Calculated properties

At the GGA-PBEsol level, YSc4N5 (space group I4/mmm, #139) shows a near-Fermi-level density of states (DOS, window half-width ≈ 0.2 eV) of 0.029 states/eV per atom, a Hill shear modulus of 152.8 GPa, a Hill-averaged Young's modulus of 365.0 GPa, an elastic constant C11 of 401.9 GPa, an elastic constant C12 of 93.57 GPa and an elastic constant C13 of 98.52 GPa.
At the rSCAN level, TaW2N3 (space group R32, #155) shows a near-Fermi-level density of states (DOS, window half-width ≈ 0.2 eV) of 0.445 states/eV per atom.
According to r²SCAN, rutile VO2 (space group P42/mnm) (at 10 GPa) has a near-Fermi-level density of states (DOS, window half-width ≈ 0.2 eV) of 0.815 states/eV per atom.
At the rVV10 level, ScCoBC (space group P4mm, #99) shows a near-Fermi-level density of states (DOS, window half-width ≈ 0.2 eV) of 0.578 states/eV per atom.
At the r²SCAN level, hexagonal Pd2Si (external pressure of 7.5 GPa) shows a near-Fermi-level density of states (DOS, window half-width ≈ 0.2 eV) of 0.209 states/eV per atom.
At the r²SCAN level, ZrVSiGe (space group Pmm2) (at 10 GPa) shows a near-Fermi-level density of states (DOS, window half-width ≈ 0.2 eV) of 0.458 states/eV per atom.
According to r²SCAN, Mn2Ir4HgGe (space group R-3m, #166) (lattice parameters set to Mn2Co4HgGe values) has a near-Fermi-level density of states (DOS, window half-width ≈ 0.2 eV) of 0.472 states/eV per atom, a spin polarization near the Fermi level of 88.19 % and a largest local magnetic moment (spin contribution) of 3.394 μB.
At the GGA-PBEsol level, IrAl (space group P3m1) (-3% biaxial strain in the (0001) plane) shows a near-Fermi-level density of states (DOS, window half-width ≈ 0.2 eV) of 0.598 states/eV per atom.
At the LDA level, TaV2N3 (space group P-6m2, #187) (remark: doubtful) shows a near-Fermi-level density of states (DOS, window half-width ≈ 0.2 eV) of 0.135 states/eV per atom.
According to GGA-PBEsol, Hg2B (space group P42/mnm) has a near-Fermi-level density of states (DOS, window half-width ≈ 0.2 eV) of 0.346 states/eV per atom.
At the GGA-PBEsol level, Th2SbN2 (space group I4/mmm) (-2% biaxial strain in the (001) plane) shows a near-Fermi-level density of states (DOS, window half-width ≈ 0.2 eV) of 0.189 states/eV per atom, an energy difference ΔE with respect to the unstrained lattice of 10.72 meV per atom and an avg. in-plane stress (+ = tension) of -3.994 GPa.
According to GGA-PBEsol, Hf3ZrN4 (space group I4/mmm, #139) has a near-Fermi-level density of states (DOS, window half-width ≈ 0.2 eV) of 0.308 states/eV per atom.
At the r²SCAN level, In2AlN2Sb (space group P3m1, #156) shows a near-Fermi-level density of states (DOS, window half-width ≈ 0.2 eV) of 0.189 states/eV per atom.
According to GGA-PBEsol, Pd2Ni2SiGe3 (space group Pm, #6) has a near-Fermi-level density of states (DOS, window half-width ≈ 0.2 eV) of 0.329 states/eV per atom.
At the TPSS level, W3Ru (space group P2/m, #10) shows a near-Fermi-level density of states (DOS, window half-width ≈ 0.2 eV) of 0.857 states/eV per atom and an avg. Fermi velocity vF of 4.479 10⁵ m/s.
At the LDA level, WFeCo3Cu3 (space group P-4m2, #115) shows a near-Fermi-level density of states (DOS, window half-width ≈ 0.2 eV) of 0.958 states/eV per atom, a spin polarization near the Fermi level of -46.44 % and a largest local magnetic moment (spin contribution) of 2.671 μB.
At the LDA level, Ni4In3Si3 (space group Pm) shows a near-Fermi-level density of states (DOS, window half-width ≈ 0.2 eV) of 0.430 states/eV per atom.
According to GFN1-xTB (tight binding), SnGe7 (space group R3, #146) ((0001) biaxial strain, ε = +2.4%) has a near-Fermi-level density of states (DOS, window half-width ≈ 0.2 eV) of 0.386 states/eV per atom, an energy difference ΔE with respect to the unstrained lattice of 8.175 meV per atom and an avg. in-plane stress (+ = tension) of 2.270 GPa.
At the RPBE level, WGe2 (space group I4/mmm, #139) (external pressure of 4.5 GPa) shows a near-Fermi-level density of states (DOS, window half-width ≈ 0.2 eV) of 0.287 states/eV per atom and an avg. Fermi velocity vF of 4.584 10⁵ m/s.
At the SCAN level, TaVN2 (space group Amm2, #38) ((001) biaxial strain, ε = +0.8%) shows a near-Fermi-level density of states (DOS, window half-width ≈ 0.2 eV) of 0.080 states/eV per atom.
At the r²SCAN level, Ag4Bi (space group Ccce) (at 0.5 GPa) shows a near-Fermi-level density of states (DOS, window half-width ≈ 0.2 eV) of 0.300 states/eV per atom.
According to LDA, Co2Ni2SiGe3 (space group Pm, #6) has a near-Fermi-level density of states (DOS, window half-width ≈ 0.2 eV) of 0.369 states/eV per atom.
At the PW91 level, CoPt3Si4 (space group Pm) shows a near-Fermi-level density of states (DOS, window half-width ≈ 0.2 eV) of 0.282 states/eV per atom.
At the GGA-PBEsol level, InNbO2 (space group R-3m, #166) (remark: doubtful) shows a near-Fermi-level density of states (DOS, window half-width ≈ 0.2 eV) of 0.480 states/eV per atom.